DFT results

| formula | symmetry | method | theoretical electronic band gap [eV] |
|---|---|---|---|
| Hf2GeTe2 | P63/mmc, #194 | HSE06 | 0.0 |
| NaRhSeS | R3m, #160 | r2SCAN+rVV10 | 1.0 |